Computed values

At the HSE12s level, hexagonal InSr (No. 194) shows a ΘD (elastic) of 174.0 K.

At the HSE06 level, rhombohedral Mn₂MoN (No. 160) (biaxially strained by -2% in the (112̄0) plane) shows a calculated bandgap energy of 0.00 eV.

At the HSE06 level, tetragonal Nb₅Sn₂V (No. 115) (remark: doubtful: the cells may differ in a second way, such as a distortion that only some of them made, so their differences needn't come from the stated change) shows a D(E) averaged from about 0.2 eV below to about 0.2 eV above EF of 0.797 states/eV per atom.

According to AM05, orthorhombic GaTaW₂ (No. 40) has a D(E) averaged from about 0.2 eV below to about 0.2 eV above EF of 0.432 states/eV per atom.

At the SevenNet-l3i5 (machine-learned potential) level, trigonal Mo₃Nb₄V₂ (No. 164) (biaxially strained by -1% in the (0001) plane) shows an average volume per atom of 16.3 Å3/atom.

At the PET-OMat-S (machine-learned potential) level, orthorhombic GePtSiTi₂ (No. 71) shows a B0 of 151 GPa.

At the r2SCAN level, monoclinic Fe₂N₃NaSr₂ (No. 15) (-4.5% [100] uniaxial strain) shows a net spin moment of 0.00 μB/atom.

At the GLLB-SC level, tetragonal ZrO₂ (zirconium(IV) oxide) (No. 137) (applied [001]–[110] shear of +2.25%) shows an electron effective mass of 1.04 m₀.

At the SevenNet-0 (machine-learned potential) level, tetragonal Br₄Cl₂Cs₂Ir (No. 139) shows a lowest zone-center optical phonon frequency (negative if imaginary) of 16.47 cm^-1.

According to PET-OMat-S (machine-learned potential), trigonal Hg₅S₃Se₃Zn (No. 156) has a lowest zone-center optical phonon frequency (negative if imaginary) of 18.01 cm^-1.

According to PBEsol, In2O (P-3m1) has a C44 of -7.79 GPa.

According to PBEsol+D3(BJ), hexagonal CsPZn (No. 187) (-0.8% [11̄00] uniaxial strain) has a hole effective mass (harmonic mean over directions) of 0.269 m₀, a strain-induced change in total energy of 0.515 meV per atom and an axial stress under uniaxial loading (tensile positive) of -0.774 GPa.

According to r2SCAN, monoclinic Co₆HfSi₆Zr₂ (No. 12) has an average volume per atom of 13.2 Å3/atom.

At the SevenNet-0+D3(BJ) (machine-learned potential) level, ZrP2O6F2 (P-3m1) (remark: without LO-TO splitting) shows a highest-frequency Γ mode without LO–TO splitting of 1086 cm^-1.

At the r2SCAN level, Ba3Al3CdAu4 (Cm) shows a ΔEf of -0.61 eV/atom.

According to r2SCAN+D3(BJ), trigonal Mo₂S₄Te₂W (No. 156) has an average volume per atom of 20.8 Å3/atom.

At the GW (G₀W₀@HSE06) level, hexagonal GeNaP (No. 186) shows a calculated bandgap energy of 1.47 eV.

At the LDA level, hexagonal As₂Sc₃Se (No. 194) shows a calculated bandgap energy of 0.00 eV.

According to vdW-DF-C09, C2INO (P-1) has a calculated Eg (direct) of 1.758 eV.

According to MACE-MPA-0+D3(BJ) (machine-learned potential), trigonal As₂BaHfO₈ (No. 164) has a ΔEf of -2.39 eV/atom.

At the PET-MAD-S 1.6 (machine-learned potential) level, tetragonal AlPd₂ (No. 140) shows a ΔEf of -0.69 eV/atom.

According to PBEsol, tetragonal CdHgOTe (No. 81) has an average volume per atom of 24.0 Å3/atom.

At the SCC-DFTB (tight binding) level, monoclinic C (carbon) (No. 12) shows a calculated bandgap energy of 6.78 eV. Experiment gives C (diamond, Fd-3m) a band gap of 5.47 eV (undoped).

At the PBEsol level, monoclinic Ca₂Pt₆Si (No. 12) shows a D(E) averaged from about 0.2 eV below to about 0.2 eV above EF of 0.347 states/eV per atom, a G_VRH of 60.09 GPa, a Hill Young's modulus EH of 160.7 GPa, a Hill-averaged Poisson ratio of 0.337, a longitudinal wave velocity of the polycrystalline aggregate of 4.235 km s⁻¹ and a polycrystalline transverse sound velocity of 2.099 km s⁻¹.